formula, space group, case, theory, remark, result
InAl3P3As, Pmm2, -, DFT-HSE06, -, calculated band gap 2.1 eV
Rb4SeS5, Cm, -, DFT-r2SCAN, -, energy of formation -1.0 eV/atom
Mg2CdZn2S5, I-4m2, "+3% biaxial strain in the (001) plane, other dimensions held", DFT-r2SCAN, -, mean distance to the nearest neighbour 2.455 Å; shortest distance from Cd to its first shell of neighbours 2.572 Å; longest distance from Cd to its first shell of neighbours 2.572 Å
CaRhCl6, R-3m, -, SevenNet-l3i5 (machine-learned potential), doubtful: it relaxed to a cell whose proportions differ from the given one's by over 8%, elastic constant C11 6.58 GPa; elastic constant C12 2.53 GPa; elastic constant C13 3.13 GPa; elastic constant C33 41.05 GPa; elastic constant C44 1.68 GPa
Ge3H12GaN, R3m, -, HSE06+D3, -, volume 13 Å³/atom
CsKPdH2, R3m, -, HSEsol, -, calculated band gap 2.6 eV
SrLaAgSe3, Cmcm, -, r2SCAN+D3(BJ)-ATM, -, hole mass (harmonic mean over directions) 0.759 m_e
TaRhCo, P63/mmc, -, PBEsol+SOC, -, calculated band gap 0.0 eV
Ba2LaBiO6, C2/m, -, DFT-r2SCAN, without LO-TO splitting, top optical phonon 647 cm-1
NbRuPd, P6_3/mmc, -, DFT-PBEsol, -, bulk modulus 252 GPa
RbK3Zn2As2H2, Pm, -, DFT-r2SCAN, -, static permittivity 9
WMoAl10, P312, -, PET-OMat-S (machine-learned potential), -, lowest optical phonon at the zone centre (negative if imaginary) 132.7 cm⁻¹
BaAg3Ga, I4mm, -, OFR2, -, volume 23 Å³/atom
Pb2SSe, I-42d, -, DFT-r2SCAN, without LO-TO splitting, top optical phonon 189 cm-1
AlRhF6, R-3, "+3% uniaxial strain along [1-100], other dimensions held", DFT-PBEsol, -, lowest optical phonon at the zone centre (negative if imaginary) 142.2 cm⁻¹; mean electronic relative permittivity 2.934; long-wavelength refractive index (mean over directions) 1.713
MgScSn2, P4/mmm, -, MACE-MPA-0 (machine-learned potential), -, shear modulus (Hill average) 18.62 GPa; Young's modulus (Hill average) 50.35 GPa; elastic constant C11 71.22 GPa; elastic constant C12 54.80 GPa; elastic constant C13 39.52 GPa; elastic constant C33 101.0 GPa
Ir5Pt3, P4/mmm, -, DFT-PBEsol, without LO-TO splitting, top optical phonon 201 cm-1
Mn2RuC6As6, P-31m, -, mBEEF, -, largest spin moment on one atom 4.264 μB
MgHg2ZnTe4, Pmm2, -, r2SCAN+rVV10+SOC, -, mean electron mass 0.06 m_e
BiIn2SbTe6, Cm, +4.5% shear strain between [100] and [010], HSE06+D3(BJ), -, energy relative to the unstrained cell 2.805 meV/atom; shear stress 0.646 GPa
Sb4O2S2TeSe, Cm, -, r2SCAN+D3(BJ), -, density 5.496 g/cm³; mean distance to the nearest neighbour 2.328 Å; lattice constant a 11.53 Å; lattice constant b 4.101 Å; lattice constant c 10.39 Å; β of the conventional cell 103.7 °
BaSr4N2Te2, C2/m, -, MACE-MPA-0 (machine-learned potential), -, bulk modulus 24 GPa
TaMoGa, I4mm, -, DFT-HSE06, -, volume 16 Å³/atom
LaZn3, Pmmn, -, r2SCAN+SOC, -, volume 21 Å³/atom